First-principles data

Within r2SCAN on r2SCAN+rVV10 geometries, a free-standing (101) film of 5 cation layers cut from tetragonal (P42/nmc) ZrO2 (indexed on a 3.6 × 3.6 × 5.2 Å cell, with 4 HF taken up on each face per 45 Å² cell) (remark: not checked against measurements) is found to have a surface energy (mean of both faces, relative to the crystal and free HF at 0 K) of -1.0 J/m², an energy relative to the bulk monoclinic (P21/c) phase and free HF at 0 K of -209.1 meV per cation, an energy of the crystal that it was cut from relative to the bulk monoclinic (P21/c) phase of 79.8 meV per cation and an energy change from the bare film (per HF taken up, negative if favorable) of -1.601 eV.
Within HSE06-D3(BJ)//r2SCAN+rVV10, the reaction O-H* + MoO2Cl2 → O-MoO2Cl* + HCl (first ligand exchange) on hydroxylated wurtzite ZnO(0001), with 5.6 bridging OH per nm² (1.08 nm² cell) (remark: not checked against measurements; a more strongly bound state lies off this path; other bonds change too; the polar slab has an unscreened field) is found to have an adsorption energy before reaction (negative if bound) of -3.39 eV.
Co(0001) with adsorbed C2H2 was studied in rev-vdW-DF2, where its shortest bond from adsorbate C to surface Co equals 1.99 Å, its C-H bond length within the adsorbate equals 1.10 Å and its C-C bond length within the adsorbate equals 1.40 Å.
Within BEEF-vdW on rescaled rev-vdW-DF2 geometries, subsurface interstitial N under the Si-terminated ZrSi2(021) surface (axes c < a < b, 1.6 N atoms/nm², most stable site up to 2.58 Å deep) (remark: the same calculation in rev-vdW-DF2 missed its lab check on pure metals; a host atom moved far off its site) is found to have an absorption energy (N taken from gaseous NH3 minus 3/2 H2, negative if exothermic) of 0.96 eV and an energy relative to N on the surface of 1.09 eV.
Tricarbonyl(2,3-dimethylbutadiene)ruthenium adsorbed on a full inhibitor layer of 3-hexyne (bound by hexyne → C6H9* + ½ H2; 3.2 per nm²) on clean Ru(0001) surface (1.57 nm² cell) was studied in rev-vdW-DF2//r2SCAN+rVV10 (remark: not checked against measurements), where its molecular adsorption energy (negative if bound) equals -0.37 eV.
Ag2SrSi2 (space group I4/mmm) was studied in r2SCAN (remark: not checked against measurements), where its share of the Fermi surface area (open sheets) equals 100 %.
The initial uptake of MoCl5 after the inhibitor benzotriazole (100 Pa; a full layer wherever it stays) on bare Mo(110) surface versus an amorphous Si3N4 surface with 4.3 NH2 per nm² and 4.3 NH per nm² (precursor at 10 Pa) was studied in transition-state theory on optB88-vdW//r2SCAN+rVV10 (no better than guessing on published processes) (remark: r2SCAN+rVV10 missed its lab check on sticking probabilities; first steps on ideal surfaces, not a film's selectivity; one patch of a glass that a learned potential made; the limits are for a further step that takes 1 s or no time; the slab has a lower form; this approach missed its lab check on selectivity; uptake on Mo(110) may be too high; uptake on Si3N4 is rough), where its lower limit of log10 of the uptake rate on Mo(110) over that on Si3N4 (250 °C) equals 9.8, its lower limit of log10 of the uptake rate on Mo(110) over that on Si3N4 (400 °C) equals 8.9, its lower limit of log10 of the uptake rate on Mo(110) over that on Si3N4 (550 °C) equals 8.4, its upper limit of log10 of the uptake rate on Mo(110) over that on Si3N4 (250 °C) equals 22.8, its upper limit of log10 of the uptake rate on Mo(110) over that on Si3N4 (400 °C) equals 19.0 and its upper limit of log10 of the uptake rate on Mo(110) over that on Si3N4 (550 °C) equals 16.6.
The reaction Al-N + NH3 → Al-NH2 + H-N of one molecule with one Al-N bond in amorphous AlN network (at one 1.84 Å bond picked as typical, with the attacked Al bonded to 4 N, and the leaving N to 4 Al at angles of 85°, 126° and 129° to the bond) was studied in PBE0-D3(BJ) on r2SCAN+rVV10 geometries (remark: barely checked against measurements; a learned potential made the glass; other bonds change too; probably about 0.2 eV too low, to judge by coupled cluster on molecules; the search is unsure in glasses with a metal; the attacked bond doesn't fully break; includes a lasting rearrangement of the glass), where its transition-state energy (relative to the free gas and the empty glass) equals 2.64 eV.